{"formula": "α-cristobalite SiO2(101) slab bearing 4.9 single silanols (≡Si-OH) per square nanometer of surface", "case": "band of the antisymmetric C-H stretch of CH3 bonded to N (the lower in wavenumber of 2 such; 4 modes per cell) at the reacting site after the step O-SiMe3* + SiH(NMe2)3 → O-SiH(NMe2)2* + SiMe3(NMe2) (earlier: SiMe3(NMe2) binds at O-H and loses NMe2 as HNMe2), 1.6 nm² surface cell", "xc": "rev-vdW-DF2", "remark": "not checked against measurements; the product may have lower forms", "infrared intensity I_⊥ (per cell, field perpendicular to the surface plane) [km/mol]": 54}
{"formula": "(001)-oriented anatase TiO2 after surface hydroxylation (4.7 × 10¹⁴ terminal OH groups/cm²)", "case": "C atom (in C11H19O2Ti; bonded to 3 C and Ti; one of 5 alike) of the adsorbed product of the step O-Ti(C5Me5)(OMe)2* + H2O → O-Ti(C5Me5)(OH)(OMe)* + MeOH (earlier: Ti(C5Me5)(OMe)3 binds at O-H and loses OMe as MeOH), θ = 0.78 nm⁻²", "xc": "HSE06 ΔSCF on r2SCAN+rVV10 geometries", "remark": "its lab check passed, but had no case like this; the real surface's full reconstruction is left out; the product may have lower forms", "C 1s core ionization energy (relative to the vacuum level of the surface with no adsorbate, calibrated using one experimental peak) [eV]": 290.54}